First-principles data

r²SCAN on HSE06 geometries predicts that substitutional fluorine on the oxygen site next to substitutional scandium on the hafnium site (F_{O}–Sc_{Hf}) in orthorhombic HfO2 (hafnium oxide) in Pca21 (charge +1, spin 1/2, on the O site with 3 Hf at a mean 2.10 Å, about C1 symmetry, nucleus: Sc with 6 O at 2.08 to 2.27 Å and 1 F at 2.15 Å, part of the defect, 2.27 Å from the atom with the most spin) (remark: transition-metal guests' couplings missed their lab check; a lower, rearranged state exists; the electron may be partly the host's own) has an isotropic ⁴⁵Sc hyperfine coupling constant A_iso of -9.61 MHz and a b(⁴⁵Sc) (where A∥ = a + 2b) of 0.81 MHz. DFT-HSE06 gives substitutional nitrogen on the oxygen site next to substitutional scandium on the hafnium site (N_{O}–Sc_{Hf}) in HfZrO4 (HZO) in Pc (polar orthorhombic phase, Hf and Zr in alternate (001) planes, charge +1, spin 1/2, on the O site with 2 Hf and 1 Zr at a mean 2.11 Å, about C1 symmetry, nucleus: Sc with 6 O at 2.00 to 2.27 Å and 1 N at 2.08 Å, part of the defect, 2.08 Å from the atom with the most spin) (remark: transition-metal guests' couplings missed their lab check) an isotropic ⁴⁵Sc hyperfine coupling constant A_iso of -8.69 MHz and a b(⁴⁵Sc) (where A∥ = a + 2b) of 3.18 MHz. DD-PBE0 on HSE06 geometries predicts that substitutional scandium on the aluminum site next to substitutional yttrium on the aluminum site (Sc_{Al}–Y_{Al}) in AlN (aluminum nitride) (charge -1, spin 1/2, about C1 symmetry, nucleus: Sc with 4 N at 2.04 to 2.11 Å, part of the defect and with the most spin) (remark: transition-metal guests' couplings missed their lab check; the orbital term is left out, and may be large) has an isotropic ⁴⁵Sc hyperfine coupling constant A_iso of 58.5 MHz and a b(⁴⁵Sc) (where A∥ = a + 2b) of 33.8 MHz. PBEsol on HSE06 geometries predicts that substitutional scandium on the aluminum site (Sc_{Al}) in alpha-alumina (charge +1, spin 1/2, about C1 symmetry, nucleus: Sc with 6 O at 1.98 to 2.12 Å, part of the defect, 4.29 Å from the atom with the most spin) (remark: transition-metal guests' couplings missed their lab check) has an isotropic ⁴⁵Sc hyperfine coupling constant A_iso of 3.45 MHz and a b(⁴⁵Sc) (where A∥ = a + 2b) of 2.84 MHz.